{"formula": "TaIrSi", "sg": "F-43m, No. 216", "case": "ε_biax = -0.75% in the (001) plane", "xc": "PET-MAD-S 1.6 (machine-learned potential)", "average lattice thermal conductivity at 300 K [W/m-K]": 60.14, "κL perpendicular to c at 300 K [W/m-K]": 59.29, "lattice thermal conductivity parallel to c (300 K) [W/m-K]": 61.82, "orientation-averaged phonon thermal conductivity at 300 K for isotopically pure material [W/m-K]": 60.72}
{"formula": "ZnSiN2", "sg": "I-42d, No. 122", "case": "ε_biax = -2% in the (110) plane", "xc": "DFT-HSE06", "mean atomic volume [Å^3/atom]": 10.0}
{"formula": "Ba2MgCaSe4", "sg": "P2/m, No. 10", "xc": "DFT-r2SCAN", "calculated min. direct gap [eV]": 2.246}
{"formula": "AlGaPBi", "sg": "Cc", "xc": "PBEsol+D3(BJ)", "calculated band-gap energy [eV]": 0.48}